| crystal | symmetry | system | method | remark | specific surface energy [J m⁻²] | experimental value |
|---|---|---|---|---|---|---|
| wurtzite aluminium phosphide | - | (11-20) surface, 11.7 Å thick layer | PBEsol+D3(BJ) | doubtful: it includes the strain energy of another functional's geometry | 1.15 | - |
| delta-titanium dihydride | Fm-3m | (111) surface, 12.8 Å thick layer | LDA | doubtful: it includes the strain energy of another functional's geometry | 1.85 | - |
| Ag (elemental silver) | - | (110) surface, 5.7 Å thick layer | LDA | doubtful: it includes the strain energy of another functional's geometry | 1.37 | Ag (Fm-3m): mean surface energy 1.14 J/m² (crystal-vapour) |
| InGa2N3 | Cmc2_1 | (100) surface, 9.9 Å thick layer | GGA-PBEsol | - | 1.75 | - |
| L12 TaCo3 | - | (111) surface, 8.3 Å thick layer | WC | doubtful: it includes the strain energy of another functional's geometry | 3.31 | - |
| AuInSn | R-3m | (11-20) surface, 4.7 Å film | GGA-PBEsol | - | 0.64 | - |
| MgHg3ZnTe5 | Imm2 | (100) surface, 9.1 Å thick layer | optB88-vdW | doubtful: it includes the strain energy of another functional's geometry | 0.31 | - |
| Ti4C3N | R-3m | (11-20) surface, 4.5 Å thick layer | r²SCAN | doubtful: it includes the strain energy of another functional's geometry | 3.86 | - |
| VGe2Sb | R3m | (11-20) surface, 3.6 Å film | LDA | - | 0.92 | - |
| TaW | Cmmm | (010) surface, 11.5 Å film | GGA-PBE | - | 2.72 | - |
| Li2ZnGeO4 (lithium zinc germanate) | C2/m | (010) surface, 5.8 Å thick layer | rigid-ion Morse (force field) | - | 1.71 | - |
| Mg3Zn2O5 | C2/m | (100) surface, 8.7 Å thick layer | GGA-PBE | - | 2.32 | - |
| hcp yttrium | P6_3/mmc | (10-10) surface, 12.5 Å thick layer | GGA-PBE | doubtful: it includes the strain energy of another functional's geometry | 0.99 | - |
| Pb2SSe | P4mm | (110) surface, 9.2 Å thick layer | r²SCAN | - | 0.28 | - |
| Heusler Co2MnSi | - | (110) surface, 5.9 Å thick layer | LDA | doubtful: it includes the strain energy of another functional's geometry | 2.68 | - |
| HfZrCN | P3m1 | (11-20) surface, 4.8 Å thick layer | PET-MAD-S 1.6 (machine-learned potential) | - | 3.02 | - |
| gamma-cuprous bromide | F-43m | (110) surface, 6.1 Å thick layer | GGA-PBE | - | -0.05 | - |
| NbTa2O6 | P-3m1 | (10-10) surface, 6.3 Å thick layer | GGA-PBE | - | 0.41 | - |
| Nb3W | Fm-3m | (110) surface, 6.9 Å thick layer | PET-MAD-S 1.6 (machine-learned potential) | - | 2.50 | - |
| Al2Cu | P-3m1 | (10-10) surface, 5.0 Å film | PET-OMat-S (machine-learned potential) | - | 0.96 | - |
| TaNbAsP | Imm2 | (010) surface, 3.4 Å thick layer | r²SCAN | doubtful: it includes the strain energy of another functional's geometry | 1.85 | - |
| YB2C2 | P4/mbm | (101) surface, 7.3 Å film | GGA-PBEsol | - | 2.13 | - |
| Zr2Rh | I4/mcm | (101) surface, 8.4 Å film | GGA-PBEsol | - | 1.94 | - |
| LuY2Ni3Sb3 | P3m1 | (11-20) surface, 9.0 Å thick layer | PET-OMat-S+D3(BJ) (machine-learned potential) | - | 1.66 | - |